DFT results

## rosiaite-type calcium metaantimonate
DFT-PBEsol results
heat of formation: -1.94 eV per atom

## ScPtGa intermetallic (space group Pnma, no. 62)
r2SCAN+rVV10 results
heat of formation: -1.15 eV per atom

## LiNb2O5 (space group Cc)
DFT (r2SCAN) results
crystal density: 4.90 g/cm^3
E_compound − E_competing phases: 77 meV/atom
E_coh: 6.30 eV per atom

## ordered In0.25Ga0.75Se (space group P6_3mc, no. 186)
r2SCAN+rVV10 results
net magnetic moment μ: 0.00 Bohr magnetons per atom

## zinc cobalt iron oxide ZnCo3Fe8O16 (space group P1, no. 1)
derived from displacements and Berry phases for the dielectric response (r2SCAN+U) results
lowest IR-active phonon frequency: 164 1/cm

## Ca(BrO3)2·H2O (space group P2_1/c, no. 14)
r2SCAN0 results
high-frequency relative permittivity: 2.63
lowest zone-centre optical mode frequency: 42 1/cm
highest phonon frequency at Γ with the non-analytical term correction: 3811 1/cm

## MgAl2GeN4 (space group Pmn2_1, no. 31), temperature: 300, bands: hse06, carriers: holes, doping: 19
phonons at Γ and the response to a field (r2SCAN) results
static dielectric constant ε_s (AMSET input): 8.4
effective polar optical phonon energy ħω_po: 100 meV

## Sc4MgIn3 (space group I4/mmm)
r2SCAN+rVV10 results
heat of formation: -0.46 eV per atom

## vanadium boride V5B6 (space group Cmmm, no. 65)
DFT (r2SCAN) results
r2SCAN square-wire resistivity ρ (w = 8 nm, T = 300 K, any SOC correction included): 21.4 μΩ cm
Drude relaxation time at 300 K: 22.05 fs
ρ_ph(77 K) from Ziman's formula (r2SCAN, with any SOC correction): 0.45 μΩ cm
Drude plasma frequency calculated with r2SCAN: 4.20 eV
d ln ρ_e-ph/dT at T = 300 K (r2SCAN, SOC-corrected where applicable): 0.493 % per K
ρ_max/ρ_min over directions (r2SCAN, SOC-corrected where applicable): 1.47

## LiBaYTe3 (space group Cmcm), (011) surface
DFT (r2SCAN) results
γ_surf: 0.35 J/m²

## wurtzite silicon carbide, (11-20) surface
DFT (r2SCAN) results
γ_surf: 2.86 J/m²
observed: SiC (hexagonal, P63mc): mean surface energy = 3 J/m²

## LaCuS2 (space group P21/c), (011) surface
DFT (r2SCAN) results
γ_surf: 0.55 J/m²

## hafnium oxide Hf3O (space group R-3c, no. 167), wavelength: 555, thickness: 200
PBEsol, from the optical spectrum results
Drude plasma energy ħω_p: 2.18 eV

## L11 NiCu
revTPSS results
crystal density: 9.49 g/cm^3
DOS(E_F): 0.76 per eV per atom

## erbium thallium sulfide Er3TlS (space group Pnma, no. 62)
DFT (r2SCAN) results
volume per atom: 25.0 Å^3/atom

## CdAlON (space group Pmc2_1, no. 26)
phonons at Γ and the response to a field (r2SCAN) results
static dielectric constant ε_s (AMSET input): 9.8
effective polar optical phonon energy ħω_po: 57 meV